- orthorhombic Hf0.5Zr0.5O2(100) on amorphous SiO2, Si atom (bonded to 4 O at 1.58 to 1.64 Å; 3.9 Å from the defect's centre; 0.5 Å into the amorphous SiO2 from the interface) at interstitial H (charge +1; 1.0 Å into the amorphous SiO2 from the interface) in a stack: HSE06 ΔSCF (remark: atoms' shifts narrowly missed their lab check; one small model of the interface; the alloy is an ordered stand-in; the frozen core made Si's shifts 12% too large in test molecules) Si 2p CLS vs. the same atom with the defect absent 0.11 eV
- AlFI2* → AlFI* + I* on the Al-terminated D0₂₃ ZrAl3(110) surface: harmonic transition-state theory on RPBE//rev-vdW-DF2 log10 k_fwd (s⁻¹) at 200 °C 11.5, log10 k_fwd (s⁻¹) at 300 °C 11.6, log10 k_fwd (s⁻¹) at 400 °C 11.8, log10 kb (s⁻¹ per site, unit coverages) at 300 °C 10.7, log10 γ at 300 °C, γ = reaction probability per gas-surface collision 0.0
- the aqueous equilibrium [VO2(C3H4O4)(H2O)3]⁺ + C3H4O4 ⇌ [VO(C3H3O4)(C3H4O4)(OH)]⁺ + 3 H2O, ligand, in any protonation state: malonate: r2SCAN-D4/SMD//B3LYP-D4 with no outer waters (remark: not checked against measurements, and ωB97M-V/SMD's mean absolute error on binding constants is 9.3 log units) logarithm of the equilibrium constant (log_10 K) at 25 °C 0.6
- cuprite Cu2O, Zn atom occupying a Cu lattice site (ZnCu), spin-polarized, total moment 0 μB at charge state +1 and 1 μB at charge state 0: hybrid DFT (HSE06) ΔQ in the one-dimensional configuration coordinate diagram (+1/0) 6.25 amu^½ Å, maximum atomic displacement between charge states +1 and 0 0.55 Å
- atomic hydrogen incorporated interstitially just below the (10-10)-oriented Ru surface, 10 H adatoms per cell (14.4 nm⁻²), the most weakly bound one moved to its preferred subsurface site no deeper than 2.15 Å while the rest remain adsorbed: rev-vdW-DF2 (remark: this method missed its lab check on pure metals) energy difference ΔE with respect to H at the surface adsorption site 0.82 eV
- TiSi2 (space group Fddd), Mg migration by the interstitial mechanism, axes a < b < c: optB86b-vdW on r2SCAN geometries (remark: not checked against measurements) migration energy along [101] 0.59 eV, barrier to long-range 3D migration 0.99 eV, energy cost of the true interstitial over the most stable form, where it replaces a host atom on its site 0.49 eV
- aqueous conversion of [Ce(C5H8NO2)(H2O)7]²⁺ (tricapped trigonal prismatic, doublet, ligand bound by 1 amine N and 1 carboxyl O) to [Ce(C5H8NO2)(H2O)8]²⁺ (capped square antiprismatic, doublet, ligand bound by 1 carboxyl O), balanced by liquid water; ligand, in any protonation state: L-prolinate: PBE0-D3(BJ)/SMD//B3LYP-D4 with no outer waters (remark: not checked against measurements) change in standard Gibbs free energy at 25 °C 7.3 kJ/mol
- atomic I adsorbed on Si-terminated Mo3Si(110) precovered with 6.7 I per nm², 1.35 nm² cell: r2SCAN+rVV10//rev-vdW-DF2 (remark: the same calculation in rev-vdW-DF2 missed its lab check on clean surfaces) adsorbate binding energy (negative = attractive) -1.48 eV, ΔE_ads relative to the clean surface (positive = weaker adsorption) 1.07 eV